Calculated properties

At the r2SCAN with half a core hole level, an O atom (neighbours Ga at 1.85 Å (which has 4 O), Ga at 1.88 Å (5 O), Ga at 1.93 Å (4 O); 2.61 Å from the defect) at an O vacancy (charge 0; the missing O was bonded to 2 Ga and 1 Zn; nearest metals Ga at 1.4 Å, Zn at 1.7 Å, Ga at 1.8 Å, Zn at 3.3 Å and Ga at 3.5 Å) in Ga-Zn-O in the amorphous phase (Ga:Zn at. ratio 2:1) (broadening of 1 eV, energy axis shifted so the ZnO peak matches experiment) (remark: such values missed their lab check; a learned potential made the glass) shows an O K-edge onset energy (σ = 0.25 Mb) of 532.29 eV, a centre of gravity of the oxygen K-edge X-ray absorption spectrum over 528–548 eV of 539.37 eV, an O K-edge XAS peak position (1st of 4 peaks) of 535.4 eV, a photon energy of O K-edge absorption peak 2 of 4 of 537.2 eV, an energy of the 3rd of 4 peaks in the O K-edge XAS spectrum of 539.8 eV and an O K-edge XAS peak position (4th of 4 peaks) of 541.5 eV. According to harmonic transition-state theory on r2SCAN+rVV10//rev-vdW-DF2, the reaction Al(CH3CH(CH2)CH3)3* → Al(CH3CH(CH2)CH3)2* + CH3CH(CH2)CH3* on Al/Cu-terminated η2-CuAl(001) (axes b < c < a) (remark: the same calculation in rev-vdW-DF2 missed its lab check on barriers) has a log10 of the reverse rate coefficient in s⁻¹ per surface site at 300 °C, for unit coverages of the reacting species of 6.0 and a log10 of the reactive sticking coefficient at 300 °C of 0.0. According to PBEsol ΔSCF on r2SCAN+rVV10 geometries, a C atom (bonded to 2 F, and to 2 Al of the surface) of intact adsorbed CF2 on bare Al(111) slab (0.91 nm⁻² coverage) (remark: its lab check passed, but had no case like this; at best metastable, as a reacted form is lower) has a C 1s core-level binding energy relative to E_F (calibrated against one experimental peak) of 286.27 eV. According to ωB97M-V/SMD//B3LYP-D4, the aqueous cleavage of the Si-Si bond of SiH2-SiH2 in the ring SiH2(SiH2)4 (a cluster model of amorphous silicon) by HF (3 extra explicit H2O, [etchant] = 1 M, direct route, no adduct) (remark: this method missed its lab check) has an electronic energy of the entrance-channel complex relative to the separated-reactant asymptote of -27.5 kJ mol⁻¹, an electronic energy of the transition state relative to the separated reactants (Si-F forms, Si-Si breaks and 4 H transfers) of 53.9 kJ/mol and a ΔE_elec of the product complex vs. separated reactants of -103.2 kJ mol⁻¹. At the r2SCAN meta-GGA level, Cu_Mo at the coincidence interface of tetragonal MoSi2(110) with 3C-SiC(111) terminated by Si (most energetically favourable site, 1 impurity atom per 0.71 nm², cell matching 4:9, misorientation 0.1°, strain on SiC -2%/-2.3%) (remark: an idealized interface, with no sites tried inside the SiC) shows a smallest Cu-Si spacing around the Cu solute of 2.39 angstrom, a smallest Cu-Mo spacing around the Cu solute of 2.95 angstrom, a Bader charge of the Cu solute of -0.16 e and a V_Voronoi of the Cu solute of 14.6 Å³. According to LAK with a full core hole on r2SCAN geometries, an O atom (neighbours Zn at 1.95 Å (which has 4 O), Zn at 2.02 Å (4 O), Zn at 2.02 Å (4 O), Zn at 2.07 Å (4 O)) in Ga-Zn-O in the amorphous phase (Ga:Zn at. ratio 1:5) (no defects, quench #1, broadening = 1 eV, energy calibrated to expt. ZnO peak) (remark: such values missed their lab check; a learned potential made the glass) has an O K-edge onset energy (σ = 0.25 Mb) of 532.10 eV, a centre of gravity of the oxygen K-edge X-ray absorption spectrum over 528–548 eV of 538.44 eV, an O K-edge XAS peak position (1st of 3 peaks) of 534.5 eV, a photon energy of O K-edge absorption peak 2 of 3 of 537.3 eV and an energy of the 3rd of 3 peaks in the O K-edge XAS spectrum of 543.9 eV. According to DD-RSH-CAM, a B(Mg) center in MgZnSe2 (space group P-4m2) (alloy with ordered site occupancies) (remark: this method missed its lab check) has a maximum stable charge state, q_max of 1 e and a lowest stable charge state of -1 e. At the r2SCAN+rVV10 level, B1-phase GaN with Mg occupying 16.7% and Ge occupying 16.7% of cation sites (0 GPa, Ga32Mg8Ge8N48 quasirandom supercell, single configuration) shows an effective coordination number (ECN) of N of 5.8 and an average bond length of N of 2.099 angstrom. According to r2SCAN+rVV10, a surface O atom (bonded to 2 Al, and to Al of the adsorbate; level with the adsorbate-free surface's top heavy atom; one of 2 alike) beside the adsorbed product of the step O-H* + O-AlBr2* → (O)2AlBr* + HBr (earlier: AlBr3 monomer binds at O-H and loses Br as HBr) on hydroxylated α-Al2O3(0001) surface with 15.3 bridging OH groups per nm² (0.73 nm⁻² coverage) (remark: the product may have lower forms) has a smallest bonded O–Al distance of 1.80 angstrom, a maximum O–Al bond length of 1.88 angstrom and a substrate–adsorbate bond distance d(O–Al) of 1.72 angstrom. At the HSE06 on r2SCAN geometries level, a Ga atom (bonded to 4 O; 2.85 Å from the defect) at an O vacancy with one H 3.7 Å away (charge -1; as H on metal; the missing O was bonded to 1 In and 2 Ga; the metals nearest to the vacant site are In at 1.5 Å, In at 2.0 Å, In at 2.4 Å, In at 3.3 Å and Ga at 3.3 Å) in In-Ga-O in the amorphous phase (In:Ga at. ratio 1:1) (remark: such values missed their lab check; a learned potential made the glass; it may ionize in a larger cell; metals trap two of the electrons, and in HSE06 such forms are almost never as stable as charge +1) shows a C_Q (e²qQ/h) of ⁷¹Ga of -25.8 MHz. According to r2SCAN with HSE06 band edges, a Cl(i) center in rutile titanium dioxide (space group P42/mnm) (remark: a lower state may be missing; a charge may not be stable; the host's gap is unsure; the guest may have taken a host atom's site) has a (1+/3+) charge transition level above the VBM of 1.46 eV and a (1+/3+) charge transition level below the CBM of 1.92 eV. At the r2SCAN meta-GGA level, a free-standing 2.9 nm thick (100) film of TaC (space group Fm-3m) (13 atomic layers) shows a Fermi-level DOS per atom of 0.280 states/(eV atom). According to r2SCAN on HSE06 geometries, a Ti(Ga)-Li(Ga) pair in beta-gallium oxide (space group C2/m) (charge +1, spin 1, on the Ga site with 4 O at a mean 1.84 Å and the Ga site with 6 O at a mean 2.00 Å, about C1 symmetry, nucleus: O with 3 Ga at 1.85 to 2.01 Å, 2.48 Å from the atom with the most spin) has a ¹⁷O NQCC of 2.54 MHz and a Voronoi spin population of the atom of 0.172 electrons. At the RPBE level, a Li(i)-Sn(Ge) pair in germanium (at the measured lattice, charge +1, C2v symmetry, local vibrational mode: the highest of 3) shows a harmonic mode frequency ω (64-site supercell, Brillouin zone sampled at one point) of 375 cm^-1. At the r2SCAN+rVV10 level, the band of the bend of GeH bonded to three Si (2 modes per cell) at the reacting site after the step NH3(g) → NH2* + H* (at neighbouring atoms of two dimers in one row (bare Ge and bare Ge)) on clean (2 × 1) Si(001) surface (2.4 nm² surface cell) (remark: the product may have lower forms) shows a minimum harmonic wavenumber among the band's modes of 544 cm^-1 and a harmonic wavenumber of the highest mode in the band of 558 cm^-1. At the ωB97X-D3(BJ) level, the bimolecular gas-phase exchange SiH3I + AlH3 → SiH4 + AlH2I shows a first reactant's reacting Si–I bond length of 2.42 angstrom, a Mayer's bond order for the reacting silicon-iodine bond in the first-listed reactant of 1.14, a first reactant's Hirshfeld charge on silicon of 0.28 e, a separation between the Al and H atoms of the second reactant's reacting bond of 1.59 angstrom, a MBO of the reacting Al–H bond in reactant 2 of 0.95 and a Hirshfeld charge on Al in the second reactant of 0.49 e.